DFT results

MnNi2Si (space group Fm-3m), (110) surface, 6.0 Å film | PET-OMat-S (machine-learned potential) | surface energy 1.5 J/m2
PdAg2 (space group C2/m), (100) facet, 16.9 Å film | DFT-PBEsol | calculated band gap 0.0 eV
BaHfTe3 (space group Pnma), (100) facet, 12.0 Å film | DFT-PBE | ionization potential 4.9 eV
lithium niobite (LiNbO2), (11-20) facet, 7.2 Å film | HSE06@PBE | calculated smallest direct gap 0.824 eV
NbWS3Te (space group P3m1), S-site As (As_S) (site 2 of 3), 1 in 12 | PBE+D3(BJ) | substitution energy 1.9 eV
NaLi4ReO6 (space group C2) | DFT-PBEsol | volume 9 Å³/atom
SnO2 (space group P3221), (0001) surface, 10.4 Å film | PBE+D3 | ionization potential 7.2 eV [experimental value: SnO2 (P42/mnm): ionisation energy 7.9 eV (valence band maximum relative to vacuum)]
B2 NiAl | DFT-r2SCAN | density of states within about 0.4 eV of the Fermi level 0.426 states/eV per atom